According to r2SCAN, Sr8ZnGa2 intermetallic (C2/m) has a shear modulus of 10.7 GPa, an elastic modulus of 26.7 GPa, a Poisson's ratio σ of 0.25, a density of 3.51 g/cc, a K of 16.9 GPa and a universal anisotropic index of 1.3. According to r2SCAN+rVV10, Y6Ge2SbTe3 (C2/m) has a real relative permittivity (n² − k²) at 633 nm of 7.7 and an ε″(633 nm) of 11. At the r2SCAN level, YZrSbO6 (P-31c) shows an EFG Vzz (Y) of 0.30 ×10²¹ V/m², an electric field gradient asymmetry η at the yttrium nucleus of 0.00, an EFG Vzz (Zr) of 8.08 ×10²¹ V/m², an electric field gradient asymmetry η at the zirconium nucleus of 0.00, an abs(CQ) for Zr of 34.4 MHz and a highest Zr NQR frequency of 10.3 MHz. According to r2SCAN, Zr3CBiN (P-3m1) has a Fermi-level density of states of 0.44 per eV per atom. According to r2SCAN+rVV10, C4H6N2OS (P212121) has a per-atom electron population of the occupied N(2p) states of 3.6, a VBM-referenced center of mass of the occupied N 2p partial DOS of -5.02 eV, a per-atom electron population of the occupied S(3p) states of 2.7 and a VBM-referenced center of mass of the occupied S 3p partial DOS of -5.06 eV. At the r2SCAN level, CaPdAl5 intermetallic (P4/mmm) shows a wavelength of the reflectance dip of 430 nm and a dip reflectance of 55 %. At the r2SCAN level, ScMgHf2 intermetallic (P4mm) shows a magnetization M of 0.00 μB/atom. At the HSE06 level, the sodium nickel iridium fluoride NaNiIrF6 (P-31c) shows a calculated energy band gap of 4.46 eV.